Computed values

- a C dangling bond (backed by three Si) near the interface of SiO2 on the polar faces of 4H-SiC, 0.8 Å into the 4H-SiC from interface 2, the C face, (000-1), of 4H-SiC against SiO2, total charge 0, reaction: C• + H2S → C-SH + H: HISS (remark: one path at one site in one model; the bonds that change differ from those named; not checked against measurements) initial-state energy, E_IS, with the lone neutral dangling bond and H2S in the gas phase as the energy zero 0.43 eV, transition-state energy relative to the isolated neutral dangling bond and gas-phase H2S 2.76 eV
- amorphous 1:2:1 indium-gallium-zinc oxide, Zn atom (bonded to 4 O at 1.95 to 2.07 Å), defect-free, quenched sample 5: DFT (r2SCAN) (remark: such values missed their lab check; a learned potential made the glass) QCC C_Q for Zn-67 -20.8 MHz, asymmetry η_Q of the quadrupole coupling tensor 0.71
- the reaction O3* → O2* + O* on Rh(111) precovered with 1.3 hfac per nm², 1.57 nm² cell, hfac: hexafluoroacetylacetonate: rev-vdW-DF2 (remark: this method missed its lab check on clean surfaces' barriers; no saddle, as the path falls straight to the products; a reactant or product has no intact minimum) maximum energy along the proposed path relative to the separately adsorbed products 2.40 eV, E_max of the proposed path vs. gas-phase reactant -2.78 eV
- SiCl2N(CH3)2(ads) → SiClN(CH3)2(ads) + Cl(ads) on CoSi2(110) with mixed Co/Si termination: optB88-vdW//rev-vdW-DF2 (remark: not checked against measurements) reaction energy with each species adsorbed separately 0.23 eV
- Ni atom inserted into amorphous HfAl2O5, charge +3, Fermi level at mid-gap, mean over cells' lowest sites: r2SCAN+rVV10 on r2SCAN geometries (remark: not checked against measurements; a learned potential made the glass; the glass settled further in some cells) solution energy relative to bulk Ni 2.84 eV, solution energy relative to an isolated Ni atom -2.01 eV
- low-cristobalite SiO2(101) with 4.9 Si–CH3 per square nanometre, etch step (*O)3Si(CH3) + HF(g) → (*O)2SiF(CH3) + *OH (HF breaking the Si-O back bond), 1.63 nm² cell: rev-vdW-DF2//r2SCAN+rVV10 (remark: r2SCAN+rVV10 missed its lab check on barriers; a higher saddle may lie on the way; the saddle covers only a later part of the step; the saddle covers only part of the step) reverse barrier 0.28 eV
- H_Rh substitutional defect 0.5 Å beneath the Si-terminated MnP-type RhSi(011) surface, axes b < a < c, H sits at the side of the vacancy, whose formation is included: r2SCAN+rVV10 on rescaled rev-vdW-DF2 geometries (remark: the same calculation in rev-vdW-DF2 missed its lab check on pure metals; metastable, as the impurity lies lower away from the site) defect formation energy of substitutional H at Rh site, referenced to gaseous ½ H2 and elemental solid Rh 2.08 eV, segregation energy ΔE_seg referenced to a like site 3.3 Å beneath the surface (negative values favour this site) -0.85 eV
- short-circuited IrO2(100)/Hf0.5Zr0.5O2(001)/IrO2(100) capacitor with a polar Pca2_1 film and O-terminated electrodes, 8 cation planes thick, ordered alloy, rutile IrO2 strained to fit the film, abrupt single-domain model, polarization counted from cubic fluorite, with 1/2 N added for each outermost cation at its top interface, at the bottom electrode: RPBE on r2SCAN+rVV10 geometries (remark: the same calculation in r2SCAN+rVV10 missed its lab check; an electrode reconstructed; includes any change in the interface's bonding) n-type SBH difference between polarization states (away from minus toward the electrode) 1.80 eV
- gas-phase dissociative ionization e⁻ + Si(NMe2)3(NEtMe) → Si(NMe2)2(NEtMe) + NMe2⁺ (rearranged) + 2 e⁻: r2SCAN-D4//ωB97X-D3(BJ) (remark: not checked against measurements) thermodynamic threshold energy at 0 K 9.82 eV
- O vacancy near the amorphous ZrO2/amorphous SiO2 interface, 3.0 Å into the amorphous ZrO2 from interface 2, at a site bonded to 4 Zr, Fermi level at the VBM of amorphous ZrO2, against O2 molecules: HISS (remark: one site in one model; a lower structure may be missing; not checked against measurements) formation energy of the defect with charge q = +2 -4.70 eV
- amorphous Ga-Zn oxide (Ga:Zn = 2:1), Ga atom (bonded to 5 O; to 4 O without the defect; 2.49 Å from the defect) at interstitial H (charge -1; as a hydroxyl; nearest metals Ga at 2.5 Å, Zn at 2.6 Å, Ga at 2.7 Å, Zn at 2.7 Å and Zn at 2.9 Å): DFT (r2SCAN) (remark: not checked against measurements; a learned potential made the glass; metals trap two of the electrons; includes a lasting rearrangement of the glass; without the cell's charged background, about 0.2 eV higher per unit of positive charge; with the core hole its sign may differ) initial-state ΔBE(Ga 1s) vs. the Ga mean in the defect-free film -0.06 eV, initial-state Ga 1s core-level shift (CLS) from the same atom's binding energy in the pristine structure -0.48 eV
- Si vacancy near the interface of a pseudomorphic Ge layer grown on Si(001), 7.5 Å into the Si from interface 1, at a site bonded to 4 Si: HISS (remark: one site in one model; one charge is only metastable; the same calculation in HSE06 missed its lab check) E_t − E_v (0/-1), Ge -0.12 eV
- single Ag atom adsorbed on Cu(100) at a biaxial strain of −1.5%: r2SCAN+rVV10 minimum adatom–Cu distance at the TS of the lowest-barrier hop 2.47 Å, z_TS − z_top(clean) for the lowest-barrier hop 2.07 Å, Bader charge at the transition state for the most favourable hop -0.01 e, Hirshfeld spin moment (absolute value) of the diffusing adatom at the top of the lowest hopping barrier 0.00 Bohr magnetons
- O vacancy with added N near the amorphous HfO2/amorphous InGa3Zn2O8 interface, 2.5 Å into the amorphous InGa3Zn2O8 from interface 1: DFT (r2SCAN) (remark: one site in one model; shallow levels aren't counted; includes a wider rearrangement of the stack; a more oxidized form may be more stable; its depth differs with its charge) equilibrium trap charge state with E_F at E_v of a-InGa3Zn2O8 5 e
- tetragonal (P42/nmc) ZrO2 with Ba on 6.25% of the cation sites and Ta on 12.5% of the cation sites, stress-free, one quasi-random Zr26Ta4Ba2O64 cell: DFT-PBEsol (remark: not checked against measurements; the tetragonal cell is distorted, and is tetragonal only on average) average ion-clamped dielectric constant ε_∞ 5.59
- α-quartz GeO2 in P3121, Al on Ge's site next to N on O's site, charge +1, spin 1/2, about C1 symmetry, nucleus: O with 2 Ge at 1.72 to 1.75 Å, 3.0 Å from the atom with the most spin: hybrid DFT (HSE06) ¹⁷O hyperfine coupling (A_xx + A_yy + A_zz)/3 -3.85 MHz, anisotropic ¹⁷O hyperfine coupling constant b (A∥ = a + 2b) -2.49 MHz, e²qQ/h for ¹⁷O -8.15 MHz, asymmetry of the EFG tensor 0.45, atomic spin population (Voronoi partitioning) 0.013 electrons, PAW-sphere s spin population of the atom 0.001 electrons